Simulation summary

| formula | system | theory | highest spin population of a single coordinated CO from Hirshfeld analysis | Hirshfeld spin population on the trimethylamine ligand |
|---|---|---|---|---|
| gaseous W(CO)5(NMe3)⁻ | doublet, anion of: pentacarbonyl(trimethylamine)tungsten | ωB97X-D3(BJ) | 0.20 | 0.12 |